Calculated properties

Crystal & Space group & Case & Functional & Workfunction [eV] \\
\hline
hexagonal Hf₄AuSnN₂ & P6̄m2 & (112̄0) surface, 6.5 Å slab & PBEsol & 3.67 \\
orthorhombic SrCuZn₂Ga & Imm2 & (010) surface, 8.5 Å slab & r²SCAN & 3.54 \\
hexagonal PtAuAg₂ & P6̄m2 & (112̄0) surface, 4.2 Å slab & r²SCAN & 4.74 \\
Nb5Ni & - & (010) film, about 13 Å thick ({110} on the underlying cubic axes), with Ta for the outermost Nb & MGGAC & 4.81 \\
AuBi & - & (10-10) film, approx. thickness 12 Å, Sn instead of the outermost Bi & LDA & 4.37 \\
hexagonal Mg₆In₂Ga & P6̄2m & (101̄0) surface, 20.8 Å slab & HSEsol+SOC & 3.99 \\
Nb6CP2 & C2/m & (110) surface, 6.3 Å film & HSE06 & 3.66 \\
rhombohedral La₂PtAl & R3m & (112̄0) surface, 9.1 Å slab & optPBE-vdW & 3.46 \\